Computed values

We ran rev-vdW-DF2 on c-[CCCHCH(O)CHCH]* → CCHCH(O)CHCHC* on Ru(101̄5) (remark: not checked against measurements) and found that its reaction energy E_rxn, non-interacting separate adsorbates is -0.10 eV.
We ran rev-vdW-DF2 on the reaction Mo(cyclo[CCHCHCHCH])(Cp)* → Mo(Cp)* + cyclo[CCHCHCHCH]* on Mo(321) (remark: this method puts whole depositions too far uphill) and found that its reaction energy E_rxn, non-interacting separate adsorbates is -0.18 eV.